First-principles data

Al11O15N (P1), holes by r2SCAN with spin–orbit coupling → Seebeck coefficient at 900 K (doping 1e+18 per cm³) 810 μV/K, Seebeck coefficient at 900 K (doping 1e+19 per cm³) 612 μV/K, Seebeck coefficient at 900 K (doping 1e+20 per cm³) 414 μV/K, Seebeck coefficient at 900 K (doping 1e+21 per cm³) 217 μV/K
α-samarium metaborate, holes by r2SCAN with spin–orbit coupling → Seebeck coefficient at 900 K (doping 1e+18 per cm³) 793 μV/K, Seebeck coefficient at 900 K (doping 1e+19 per cm³) 594 μV/K, Seebeck coefficient at 900 K (doping 1e+20 per cm³) 396 μV/K, Seebeck coefficient at 900 K (doping 1e+21 per cm³) 203 μV/K
α-ZrI2 (P21/m), electrons by HSE06 with spin–orbit coupling → Seebeck coefficient at 900 K (doping 1e+18 per cm³) -95 μV/K, Seebeck coefficient at 900 K (doping 1e+19 per cm³) -293 μV/K, Seebeck coefficient at 900 K (doping 1e+20 per cm³) -342 μV/K, Seebeck coefficient at 900 K (doping 1e+21 per cm³) -149 μV/K
monoclinic Ba(SCN)Cl (P2<sub>1</sub>/m, #11), holes by r2SCAN with spin–orbit coupling → Seebeck coefficient at 900 K (doping 1e+18 per cm³) 816 μV/K, Seebeck coefficient at 900 K (doping 1e+19 per cm³) 618 μV/K, Seebeck coefficient at 900 K (doping 1e+20 per cm³) 420 μV/K, Seebeck coefficient at 900 K (doping 1e+21 per cm³) 222 μV/K